DFT results

[r2SCAN on r2SCAN+rVV10 geometries] amorphous Al2O3 with a surface fluorine density of 7.2 nm⁻², surface Al atom (bonded to F and 3 O, and to F of the adsorbate; 1.3 Å below the adsorbate-free surface's top heavy atom) beside reacted XeF2 (split into Xe (with no bond to the surface) and 2 × F (on Al)), coverage 0.90 per nm² (remark: one small patch, and a learned potential made the glass; the surface is metastable, as it has a lower form; other products may be lower): Bader charge of Al (ground state) = 2.52 e, Bader charge of Al (with the core hole, counting its charge) = 2.99 e
[PBE0-D3(BJ)//ωB97X-D3(BJ)] gas-phase dissociative ionization e⁻ + Si(OMe)3(StBu) → Si(OMe)2(StBu) + OCH3⁺ (rearranged) + 2 e⁻ (remark: not checked against measurements): thermochemical threshold energy at 0 K = 12.22 eV
[scalar-relativistic CCSD(T)] Ga + Kr system (two neutral atoms in free space), lowest electronic state found, relative to the separate atoms (remark: not checked against measurements): interaction energy (0.35 Å apart) = 4881.1 eV, interaction energy (0.4 Å apart) = 3413.3 eV, interaction energy (0.45 Å apart) = 2446.4 eV, interaction energy (0.5 Å apart) = 1783.3 eV, interaction energy (0.6 Å apart) = 1019.7 eV, interaction energy (0.7 Å apart) = 572.0 eV
[LC-ωPBE-D3(BJ)/SMD//B3LYP-D4] HF-mediated Si–N bond cleavage in the Si(OH)3-N(SiH3)2 cluster model of SiN_x in water, 3 further explicit waters, etchant at 1 mol/L, associative path (remark: this method missed its lab check): Gibbs energy of the product complex relative to the separated reactants (25 °C) = -19.7 kJ/mol
[r2SCAN on r2SCAN+rVV10 geometries] free-standing (11-20) film of 4 cation layers cut from hexagonal (P-3m1) La2O3, indexed on a 3.9 × 3.9 × 6.1 Å cell, bare (remark: not checked against measurements): surface energy (mean of both faces) = 1.11 J/m², energy relative to the bulk hexagonal (P-3m1) phase = 714.0 meV per cation, magnitude of the difference between its faces' vacuum levels = 0.00 eV
[rev-vdW-DF2] the reaction PH* → H* + P* on Rh(111) (remark: this method missed its lab check; the saddle is mainly another motion than the bond's breaking): activation barrier from the adsorbed reactant = 0.32 eV
[rev-vdW-DF2] bond-scission step acac(ad) → CH3C(O)CHC(CH2)O(ad) + H(ad) on the Ru(10-11) facet, acac: acetylacetonate (remark: not checked against measurements): reaction energy (each species adsorbed separately) = -0.56 eV
[r2SCAN ΔSCF on r2SCAN+rVV10 geometries] bare NiAl(110), surface Al atom (bonded to 6 Ni and 4 Al, and to O of the adsorbate; 0.1 Å above the adsorbate-free surface's top heavy atom; one of 2 alike) beside intact adsorbed HCHO, coverage 1.08 per nm² (remark: its lab check passed, but had no case like this): core-level Al 2p3/2 binding-energy shift (relative to the substrate's own line) = 0.41 eV, initial-state part of the Al 2p3/2 shift (relative to the substrate's own line) = 0.54 eV, final-state (screening) part of the Al 2p3/2 shift (relative to the substrate's own line) = -0.13 eV
[r2SCAN+rVV10] TiI4 adsorbed on α-cristobalite SiO2(101) with 2.4 OSiMe3 and 2.4 OH per nm², coverage 0.61 per nm², intact (remark: distant slab atoms move, so it may depend on the cell's size; one of several forms of this termination): net Bader charge on the adsorbate = 0.06 e, vacuum level shift on adsorption = 0.15 eV
[rev-vdW-DF2//r2SCAN+rVV10] hydrogen-terminated germanium (111) with one Ge-H bond per top-layer atom, etch step (*Ge)SiHF2 + HF(g) → *GeH + SiHF3(g) (HF breaking the last Si-Ge back bond), 1.25 nm² cell (remark: not checked against measurements): adsorption energy before reaction (negative if bound) = -0.23 eV, reaction energy (from the separated reactants to the separated products) = -1.13 eV, reaction energy (from the separated reactants to the adsorbed products, before desorption) = -1.27 eV, desorption energy of the gaseous product = 0.14 eV
[r²SCAN] interstitial F in amorphous InGaZnO4 of low density (5.53 g/cm³), charge -1, as a fluoride ion, with F bonded to Ga at 2.04 Å, In at 2.31 Å (remark: a learned potential made the glass): highest harmonic wavenumber of the defect's atoms, with the host held = 310 cm-1, Bader charge of that F = -0.81 e
[r²SCAN] RuAl in No. 221, under a constant hydrostatic tension of 2 GPa, in tension along [111], other stresses relaxed, stress and strain counted from the hydrostatic state (remark: run without spin, though a magnetic state lies lower at the highest stress; past the first instability in r2SCAN): true tensile stress (at 15% tensile strain) = 23.4 GPa, true tensile stress (at 17.5% tensile strain) = 23.7 GPa, true tensile stress (at 20% tensile strain) = 23.5 GPa, true tensile stress (at 22.5% tensile strain) = 23.2 GPa
[RPBE//rev-vdW-DF2] the reaction CH3CH2C(O)CHCHCHCH* + O* → CH3CHC(O)CHCHCHCH* + OH* on Ni(111) (remark: not checked against measurements; close to its periodic image, so may depend on the cell's size): reaction energy (each species adsorbed separately) = 0.22 eV
[r2SCAN-D4/SMD//B3LYP-D4] water-induced Si–H bond rupture in SiH(GeH3)2–H, a cluster model for SiGe, in aqueous solution, 3 further explicit waters, in pure water, direct path with no adduct (remark: this method missed its lab check): Gibbs energy of the reactant complex relative to the separated reactants (25 °C) = 19.2 kJ/mol, Gibbs energy of the transition state relative to the separated reactants (Si-O forms, Si-H breaks and 4 H transfers, 25 °C) = 115.0 kJ/mol, Gibbs energy of the product complex relative to the separated reactants (25 °C) = -33.6 kJ/mol
[ωB97M-V//r2SCAN+rVV10] amorphous HfO2 with 6.7 OH per nm², reaction ethanedithiol → C2H5S2* + H* (by S-H scission; ethanedithiol = 1,2-ethanedithiol), 1.19 nm² cell (remark: r2SCAN+rVV10 missed its lab check on barriers; one patch of a glass that a learned potential made): activation barrier (from the adsorbed state) = 0.49 eV, transition-state energy (relative to the separated reactants) = -0.72 eV
[TASK] interstitial O atom in the vicinity of the a-HfO2/a-InGaZnO4 interface, 1.8 Å into the amorphous HfO2 from interface 1, bonded to 3 Hf at charge +2, bonded to 1 Ga + 2 Hf + 1 In at charge -2 (remark: one site in one model; shallow levels aren't counted; a charge that is stable in HSE06 wasn't tried in r2SCAN; the defect moves or rebonds away from this site; its depth differs with its charge): stable charge with the Fermi level at the VBM of amorphous InGaZnO4 = 2 e, stable charge with the Fermi level at the CBM of amorphous InGaZnO4 = -2 e
[r2SCAN on r2SCAN+rVV10 geometries] PSG with a cation fraction P/(P + Si) of 1/9 (model Si32P4O74), one He atom, at one cell's bottleneck, in a ring of 12 Si, 1 P and 13 O atoms, centred 2.22 Å from the nearest atom of the undisturbed glass, closest contact He to O 2.33 Å (remark: not checked against measurements; the glass is a bond-switching model): barrier to permeation (highest point of the easiest path through the glass, relative to the free gas) = 0.25 eV, barrier to diffusion (highest point of the easiest path through the glass, relative to the lowest site) = 0.25 eV
[HSE] N vacancy in a sandwich of amorphous Al2O3 between TaN(001) electrodes, in the electrode's outer plane at interface 1, at a site bonded to 1 Al + 5 Ta, 8.0×10¹³ per cm² (remark: one site in one model; includes a wider rearrangement of the stack; another form of the defect shifts it differently; only its sign was checked against measurements): shift of the electron barrier (positive if the effective work function rises) = 0.03 eV
[r²SCAN] a-Ga2O3, O atom (bonded to 3 Ga at 1.85 to 2.25 Å), defect-free, quenched sample 1 (remark: such values missed their lab check; a learned potential made the glass): quadrupole coupling C_Q of ¹⁷O = 5.01 MHz, field-gradient asymmetry η = 0.41
[ωB97X-D3(BJ)] prereaction adduct in the vapor-phase silylation MoCl4 + SiHCl3 → Mo(SiCl3)Cl3 + HCl, triplet: Mo-Cl distance (bond that the reaction breaks) = 2.24 Å, Mo-Cl Mayer bond order (bond that the reaction breaks) = 1.08, H-Si distance (bond that the reaction breaks) = 1.46 Å, H-Si Mayer bond order (bond that the reaction breaks) = 0.94, Mo-Si distance (bond that the reaction forms) = 3.78 Å, Mo-Si Mayer bond order (bond that the reaction forms) = 0.00
[r2SCAN+rVV10] substitutional Hf on the Al site at the 180° domain wall lying in the (10-10) plane of wurtzite AlN, the zigzag inversion boundary IDB*, at -2% biaxial strain across the polar axis, charge +1, one defect per 92 Å² of wall (remark: not checked against measurements; uncorrected for its images' field, which can attract the wall): binding energy to the wall (positive if they attract) = 0.013 eV, size of its energy difference between the two domains = 0.000 eV
[rev-vdW-DF2] Si-terminated CoSi2(111) with subsurface interstitial F, the most weakly bound atom of an adsorbed layer of 10.1 F atoms/nm² (5 per cell), with the others left on the surface, most stable site up to 2.58 Å deep (remark: this method missed its lab check on pure metals; the thin clean slab is slightly more stable with its upper planes slid; a whole plane shifted sideways, so it may depend on the slab's size; metastable, as a structure with a displaced host atom lies lower): energy relative to F on the surface = 3.42 eV
[transition-state theory on optB88-vdW//r2SCAN+rVV10] OH- and NH-terminated β-Si3N4(0001) (6.0 OH/nm², 6.0 NH/nm²), reaction O-[C3H9Si]* + Hf(NMe2)4 → O-Hf(NMe2)3* + [C3H9Si]NMe2 (Hf(NMe2)4 = tetrakis(dimethylamido)hafnium) at a full inhibitor layer of (dimethylamino)trimethylsilane (bound by SiMe3(NMe2) + H* → SiC3H9* + C2H7N; 2.0 per nm²), 1.50 nm² cell, gas at 10 Pa (remark: not checked against measurements; from a constrained structure, not a true saddle; the slab has a lower form; with estimated vibrations): log10 of the rate constant of the reaction from the adsorbed state in s⁻¹ (250 °C) = -10.4
[HSE] rutile SnO2, oxygen monovacancy, in its lowest form at each charge (remark: not checked against measurements): lowest principal value of the elastic dipole (positive if it expands the crystal) (charge 0) = -1.8 eV, middle principal value of the elastic dipole (positive if it expands the crystal) (charge 0) = 0.1 eV, highest principal value of the elastic dipole (positive if it expands the crystal) (charge 0) = 4.8 eV
[B2GP-PLYP-D3(BJ)//ωB97X-D3(BJ)] gas-phase dissociative electron attachment e⁻ + SnMeF → SnF⁻ + CH3 (remark: not checked against measurements): thermochemical threshold energy at 0 K = 1.32 eV
[HSE06 on r2SCAN geometries] a-InGaZnO (In:Ga:Zn = 3:1:1), In atom (neighbours O at 2.06, 2.07, 2.12, 2.12 and 2.40 Å; nearest metal Ga at 3.17 Å; 3.98 Å from the defect) at an O vacancy holding one H (charge 0; as H on metal; the missing O was bonded to 3 In and 1 Ga; nearest metals Ga at 1.6 Å, In at 2.3 Å, In at 2.5 Å, In at 3.6 Å and Ga at 3.8 Å) (remark: a learned potential made the glass; it may ionize in a larger cell; this form is never the stable one in HSE06): net s spin on the atom (in its PAW sphere) = 0.005 electrons, net p spin on the atom (in its PAW sphere) = 0.003 electrons, net d spin on the atom (in its PAW sphere) = 0.000 electrons
[r2SCAN+rVV10] Ti_4 on clean AlN(10-10), lowest flat-lying form (remark: the flat form isn't level): shortest Ti-Ti distance within the cluster = 2.62 Å, shortest distance to a surface N atom = 1.91 Å, net Bader charge on the cluster = 2.20 e, net Hirshfeld spin moment on the cluster = 0.5 μB, adhesion energy against the free cluster frozen in this shape (positive if bound) = 11.53 eV
[r2SCAN+rVV10] Si2H6 adsorbed on TiN(111), with a full layer of NH in the places of the next N, coverage 1.08 per nm², intact (remark: an idealized termination; some Bader basins are ill defined): net Bader charge on the adsorbate = 0.00 e
[RPBE on r2SCAN geometries] ZrN in No. 225, diffusion of interstitial titanium (remark: not checked against measurements): migration barrier (in all three dimensions) = 0.60 eV, solution energy at the highest saddle (against bulk Ti) = 8.60 eV
[harmonic transition-state theory on RPBE//rev-vdW-DF2] reaction Zn(N(CH3)2)(C2H5)* → Zn(C2H5)* + N(CH3)2* on Mo(110) (remark: only an estimate, as no saddle converged): log10 of the forward rate constant in s⁻¹ (200 °C) = 9.7, log10 of the forward rate constant in s⁻¹ (300 °C) = 10.1, log10 of the forward rate constant in s⁻¹ (400 °C) = 10.4, log10 of the backward rate constant in s⁻¹ (300 °C, per site at unit coverages) = 6.4, log10 of the reaction probability per collision from the gas (300 °C) = 0.0
[CCSD(T)//ωB97X-D3(BJ)] gas-phase dissociative ionization e⁻ + Ge(O)Me → GeO + CH3⁺ + 2 e⁻ (remark: not checked against measurements): thermochemical threshold energy at 0 K = 10.26 eV
[HISS] oxygen vacancy with 2 incorporated hydrogen atoms near the interface of amorphous HfO2 on amorphous InGa3Zn2O8, 2.5 Å into the amorphous InGa3Zn2O8 from interface 1 (remark: one site in one model; includes a wider rearrangement of the stack; a lower structure may be missing; the passivant doesn't stay bonded at the defect; not checked against measurements): passivation reaction energy (negative if exothermic) exchanging atoms with H2 molecules (Fermi level at mid-gap of amorphous InGa3Zn2O8) = -4.33 eV